formula; space group; case; method; remark; spin-summed Fermi surface area [Å⁻²]; Fermi velocity averaged over the Fermi surface [×10⁵ m/s]; electronic density of states at the Fermi energy, N(E_F) [states/(eV atom)]
FeB-type titanium monosilicide; -; -; LAK; not checked against measurements; 9.61; 4.05; 0.224
γ-BeCu; -; -; TASK; not checked against measurements; 48.2; 13.3; 0.216
AlScAu₂; Fm3̄m; -; RPBE; "not checked against measurements; the lattice has imaginary phonons at 295 K in one or more functionals"; 28.9; 7.69; 0.502
ε1-copper germanide; -; a < b setting; TASK; not checked against measurements; 32.3; 10.3; 0.248
hexagonal RuHfP; -; -; r2SCAN + spin-orbit coupling; "not checked against measurements; the lattice has imaginary phonons at 295 K in one or more functionals"; 18.5; 2.99; 0.719
Cu₂LiGe; Fm3̄m; -; LAK; not checked against measurements; 32.5; 11.3; 0.225
D022 Al3Ta; I4/mmm; D022 structure; LAK; not checked against measurements; 5.66; 4.60; 0.193
Al₂IrLi; Fm3̄m; -; r2SCAN; not checked against measurements; 36.2; 9.07; 0.370